Calculated properties

crystal; symmetry; theory; result; experiment
CuY3As2O2; Pnma, #62; r²SCAN+rVV10; "mass density 5.85 g/cm³; energy relative to competing phases 36 meV/atom; cohesive energy 5.99 eV/atom"; -
AlSn2Se5F; P2/m; r²SCAN+rVV10; "mass density 5.17 g/cm³; energy relative to competing phases 35 meV/atom; cohesive energy 3.81 eV/atom"; -
SnMg3P2Se2; P-4m2, #115; r²SCAN+rVV10; "mass density 3.37 g/cm³; energy relative to competing phases 23 meV/atom; cohesive energy 3.59 eV/atom"; -
Sr5As3; C2/m, #12; DFT (r2SCAN); "mass density 4.25 g/cm³; cohesive energy 3.48 eV/atom; Fermi-level density of states 0.038 per eV per atom"; -
LaBaO2; P-3m1, #164; DFT (r2SCAN); "mass density 5.75 g/cm³; cohesive energy 5.88 eV/atom; Fermi-level density of states 0.139 per eV per atom"; -
GaInSe; P-3m1, #164; r²SCAN+rVV10; "mass density 5.78 g/cm³; energy relative to competing phases 7 meV/atom; cohesive energy 3.24 eV/atom; Fermi-level density of states 0.13 per eV per atom"; -
VTaS6; P-1, #2; DFT (r2SCAN); "mass density 4.64 g/cm³; energy relative to competing phases 68 meV/atom; cohesive energy 4.60 eV/atom"; -
CuFeSc2O6; Cm; r²SCAN+U; "mass density 4.56 g/cm³; energy relative to competing phases 102 meV/atom"; -
SO; I4; r²SCAN+rVV10; "mass density 2.02 g/cm³; energy relative to competing phases 26 meV/atom; cohesive energy 3.74 eV/atom"; -
WNbS5; Pm, #6; r²SCAN+rVV10; "mass density 5.19 g/cm³; energy relative to competing phases 29 meV/atom; cohesive energy 5.28 eV/atom; Fermi-level density of states 0.06 per eV per atom"; -
Ba4Sb2Te; I-42d, #122; r²SCAN+rVV10; "mass density 5.37 g/cm³; energy relative to competing phases -50 meV/atom; cohesive energy 4.01 eV/atom"; -
Ru3P4; P21/m; r²SCAN+rVV10; "mass density 7.07 g/cm³; energy relative to competing phases 139 meV/atom; cohesive energy 5.42 eV/atom; Fermi-level density of states 0.31 per eV per atom"; -
HfNbNi2; Pm; DFT (r2SCAN); "mass density 11.02 g/cm³; energy relative to competing phases 56 meV/atom; cohesive energy 5.84 eV/atom; Fermi-level density of states 0.74 per eV per atom"; -
Sc9Ti13N26; C2/m; DFT (r2SCAN); "mass density 4.41 g/cm³; energy relative to competing phases 43 meV/atom; cohesive energy 6.47 eV/atom; Fermi-level density of states 0.10 per eV per atom"; -
Ag4Ca3Si3; P4/mmm, #123; DFT (r2SCAN); "mass density 4.78 g/cm³; energy relative to competing phases 264 meV/atom; cohesive energy 3.31 eV/atom; Fermi-level density of states 0.35 per eV per atom"; -
CuAl2-type Cr2B; -; DFT (r2SCAN); "mass density 6.88 g/cm³; energy relative to competing phases 66 meV/atom; cohesive energy 4.61 eV/atom; Fermi-level density of states 0.71 per eV per atom"; density = 6.53 g/cm³ (tetragonal)